When PtSeSn [Pmn2₁] (element: Sn) is calculated with a learned potential, harmonic, on a structure that the potential relaxed and DFT didn't, the lowest Γ-point optical phonon frequency from a machine-learned potential (negative if imaginary) is 78 cm-1, the highest Γ-point phonon frequency without LO-TO splitting (machine-learning potential) is 228 cm-1, the lowest phonon frequency at cell-doubling wavevectors from a machine-learning potential (negative if imaginary) is 52 cm-1, the largest imaginary phonon frequency from a machine-learning potential (given as negative, 0 if none) is 0 cm-1, the highest phonon frequency from a machine-learned interatomic potential is 234 cm-1 and the average phonon frequency from a machine-learning interatomic potential is 157 cm-1.
When Cu₃P₃Sr [Pm3̄n] (element: Sr) is calculated with a learned potential, harmonic, on a structure that the potential relaxed and DFT didn't, the lowest Γ-point optical phonon frequency from a machine-learned potential (negative if imaginary) is -57 cm-1, the highest Γ-point phonon frequency without LO-TO splitting (machine-learning potential) is 412 cm-1, the lowest phonon frequency at cell-doubling wavevectors from a machine-learning potential (negative if imaginary) is -83 cm-1, the largest imaginary phonon frequency from a machine-learning potential (given as negative, 0 if none) is -86 cm-1 and the highest phonon frequency from a machine-learned interatomic potential is 412 cm-1.
When CsGeInTe₄ [P2] (element: In) is calculated with PET-OMAD, harmonic (on a structure that the potential relaxed and DFT didn't), the lowest Γ-point optical phonon frequency from a machine-learned potential (negative if imaginary) is 33 cm-1, the highest Γ-point phonon frequency without LO-TO splitting (machine-learning potential) is 250 cm-1, the lowest phonon frequency at cell-doubling wavevectors from a machine-learning potential (negative if imaginary) is 12 cm-1, the largest imaginary phonon frequency from a machine-learning potential (given as negative, 0 if none) is 0 cm-1, the highest phonon frequency from a machine-learned interatomic potential is 253 cm-1 and the average phonon frequency from a machine-learning interatomic potential is 98 cm-1.
When F₆SbY [I4₁md] is calculated with a learned potential, harmonic, on a structure that the potential relaxed and DFT didn't, the lowest Γ-point optical phonon frequency from a machine-learned potential (negative if imaginary) is -27 cm-1, the highest Γ-point phonon frequency without LO-TO splitting (machine-learning potential) is 575 cm-1, the lowest phonon frequency at cell-doubling wavevectors from a machine-learning potential (negative if imaginary) is -66 cm-1, the largest imaginary phonon frequency from a machine-learning potential (given as negative, 0 if none) is -66 cm-1 and the highest phonon frequency from a machine-learned interatomic potential is 576 cm-1.